Q: What does HSE give for the cadmium–hydrogen complex (Cd_Ga–Hᵢ) in GaP (gallium(III) phosphide) (most stable configuration of each charge state) (remark: not checked against measurements)?
A: The relaxation volume ΔV_rel of the 0 charge state is 17.8 Å3, the biaxial strain coefficient of the formation energy, (001) plane, tensile strain positive, charge state q = 0 is -112 meV/%, the rate of change of the formation energy with uniaxial-stress tensile strain along [110], q = 0, lowest value over orientations is -57 meV/% and the strain derivative of the defect formation energy for uniaxial stress along [110] (tensile strain positive), charge state 0, maximum over defect orientations is -52 meV/%.

Task: estimate the BEEF-vdW on rev-vdW-DF2 geometries result for an ordered monolayer of the amine C4H11N (R-NH2 → RNH2*, R = butyl) on clean rutile GeO₂ (110) surface (remark: this kind of calculation missed its lab check; sensitive to the slab's thickness; at one density or more, not every molecule is bonded to the surface).
Answer: packing density with the lowest energy per molecule among 2.8, 3.74 and 4.2 2.80 molecules/nm²

Task: estimate the RPBE//r2SCAN+rVV10 result for the etch step *SbH2 + *SbH → *Sb + SbH3(g) (SbH3 forming from SbH2 and a neighbouring SbH; once the site has reacted with 3 HBr) on bare GaSb(110) (1.58 nm² cell) (remark: not checked against measurements; a better way to the gas may need less; includes a rearrangement after desorption; other bonds change too).
Answer: energy required to desorb the volatile reaction product -0.16 eV

Task: estimate the ωB97M-V//ωB97X-D3(BJ) result for the gas-phase oxidative addition NbCp(CO)3 + Si2H6 → Nb(SiH3)2Cp(CO)3 (remark: this method missed its lab check on transition metals' reaction enthalpies).
Answer: molar reaction enthalpy Δ_rH at T = 298 K -139.3 kJ mol⁻¹, Gibbs free energy of reaction at 100 °C and 1 bar -72.9 kJ mol⁻¹, Gibbs free energy of reaction at 200 °C and 1 bar -55.3 kJ mol⁻¹, Gibbs free energy of reaction at 300 °C and 1 bar -37.8 kJ mol⁻¹ and Gibbs free energy of reaction at 400 °C and 1 bar -20.6 kJ mol⁻¹